Simulation summary

We ran r2SCAN+rVV10//rev-vdW-DF2 on the reaction CHCCHCC* → CHCC* + CHC* on Al/Co-terminated CoAl(110) precovered with 6.6 O per nm² (0.91 nm² cell) (remark: the same calculation in rev-vdW-DF2 missed its lab check on clean surfaces' barriers; the layer rearranges into a higher form than its reference, and a lower one may exist; the energy of spin polarization is rev-vdW-DF2's; the barrier may be far too high, as the top wasn't joined to the reactant; no saddle, as the path falls straight to the products; the slab's lower magnetic state isn't used) and found that its Ea along the proposed path (from the adsorbed reactant) is 1.55 eV.
We ran optB86b-vdW on 1L CdCl2 on 1L HfSe2 with parallel alignment and AbC-AbC stacking order (sites lettered from the bottom, anions in capitals, strained to a common lattice) (remark: not checked against measurements) and found that its valence band edge Ev relative to the vacuum above the top surface is -5.639 eV and its CB edge position vs. top vacuum level is -5.055 eV.